Calculated properties

Calculations on Ni(VO)2(PO4)2·4H2O [I4/m, #87] with r²SCAN+U yield an average on-site force constant of Ni of 217 N/m, an average on-site force constant of V of 573 N/m, an average on-site force constant of H of 268 N/m, an average on-site force constant of P of 988 N/m and an average on-site force constant of O of 410 N/m.
Calculations on CrLaSe3 [Pnma, #62] with DFT-r2SCAN yield an average on-site force constant of La of 94 N/m, an average on-site force constant of Cr of 152 N/m and an average on-site force constant of Se of 106 N/m.
Calculations on orthorhombic TlI with r²SCAN+rVV10 yield an average on-site force constant of Tl of 23 N/m and an average on-site force constant of I of 30 N/m.
With DFT-r2SCAN, we obtain for GaZr4C2 [Cmcm, #63] an average on-site force constant of Zr of 208 N/m, an average on-site force constant of Ga of 130 N/m and an average on-site force constant of C of 173 N/m.
Calculations on K2PO3F [Pnma] with DFT-r2SCAN yield an average on-site force constant of K of 41 N/m, an average on-site force constant of P of 1050 N/m, an average on-site force constant of O of 341 N/m and an average on-site force constant of F of 165 N/m.
With r²SCAN+rVV10, we obtain for PtBa6S5 [C2/m, #12] an average on-site force constant of Ba of 70 N/m, an average on-site force constant of Pt of 45 N/m and an average on-site force constant of S of 62 N/m.
Calculations on MnNb4O12 [P1] with r²SCAN+U yield an average on-site force constant of Mn of 457 N/m, an average on-site force constant of Nb of 483 N/m and an average on-site force constant of O of 229 N/m.
With r²SCAN+U, we obtain for Na2Ti3Cl8 [C2/m] an average on-site force constant of Na of 28 N/m, an average on-site force constant of Ti of 123 N/m and an average on-site force constant of Cl of 68 N/m.